Calculated properties

## monoclinic Ti3Bi (C2, No. 5), neutral titanium self-interstitial (Ti_i), 32-atom cell, Ti-rich
HSE06 hybrid DFT results
remark: doubtful: it includes the strain energy of another functional's geometry
formation energy E_f: 1.86 eV

## SrVNiAs2 (I-4m2), neutral H interstitial, 25-atom cell, from the pure elements
PET-OMat-S (machine-learned potential) results
formation energy E_f: 0.32 eV

## MgRuAs (P-62m), neutral As vacancy (next to 3 Mg and 6 Ru), 54-atom cell, from the pure elements
DFT (PBEsol) results
formation energy E_f: 2.77 eV

## Mg5Sc6Al (Cmmm), neutral Sc vacancy (next to 1 Al, 7 Mg and 6 Sc), 36-atom cell, from the pure elements
r²SCAN+rVV10 results
remark: doubtful: it includes the strain energy of another functional's geometry
formation energy E_f: 1.69 eV